Computed values

Formula & Space group & System & Functional & Remark & Result \\
\hline
FeRh$_3$Ni$_3$ & I4mm, #107 & - & r2SCAN & doubtful & energy of formation 0.01 eV/atom \\
2H-YCuO2 & P63/mmc & -3% biaxial strain in the (0001) plane & vdW-DF-cx & doubtful & hole mass (harmonic mean over directions) 6.719 m_e \\
LaCuAg$_3$Si$_2$ & Amm2, #38 & ε$_{biax}$ = +3% in the (001) plane & r2SCAN & - & longest distance from Ag to its first shell of neighbours 3.102 Å; strain normal to the (001) plane -3.504 % \\
Ti3TaRu3Co & P4mm & - & LDA & doubtful & energy of formation -0.59 eV/atom \\
lead iron tantalate (Pb$_2$FeTaO$_6$) & P4/mmm, #123 & - & TPSS & not the ground state; doubtful: it includes the strain energy of another functional's geometry & energy of formation -1.79 eV/atom \\
Y2WMoGe2C & Cm & - & LDA & doubtful: the average over energy may be far from the value at the Fermi level itself, and can even change the other way & density of states within about 0.2 eV of the Fermi level 0.285 states/eV per atom \\
ZrTaN$_2$ & Pmma, #51 & - & PET-OMAD-S (machine-learned potential) & - & shear modulus (Hill average) 156.6 GPa; Young's modulus (Hill average) 394.6 GPa; Poisson's ratio (Hill average) 0.260; longitudinal speed of sound in a polycrystal 6.529 km/s; transverse speed of sound in a polycrystal 3.720 km/s; elastic Debye temperature 553.3 K \\
Ta7Ge & Pm-3 & - & r²SCAN+rVV10 & - & density of states within about 0.2 eV of the Fermi level 0.679 states/eV per atom \\
Hg2Zn3Te5 & I-4m2 & +3% biaxial strain in the (001) plane & r2SCAN & - & volume 31.9 Å³/atom \\
Hf2O & P42/mnm & - & PBEsol & - & density of states within about 0.2 eV of the Fermi level 0.426 states/eV per atom \\
Al$_4$BNP$_4$ & R3m, #160 & - & MACE-MPA-0 (machine-learned potential) & - & energy of formation -0.46 eV/atom \\
Pb3ZrTi2O9 & Pm & +2.4% uniaxial strain along [001], other dimensions held & mBJ & doubtful & mean electron mass 1.91 m_e \\